Calculated properties

Rb₂PtSe₂ in No. 71 / r2SCAN / volume 30 Å³/atom
ordered Ga₀.₆Al₀.₄As in No. 160 / PET-OMat-S (machine-learned potential) / volume 24 Å³/atom
NaAgPtBr₆ in No. 149 / M06-SX / volume 30 Å³/atom
SrZrF6 in Fm-3m / r²SCAN0 / volume 22 Å³/atom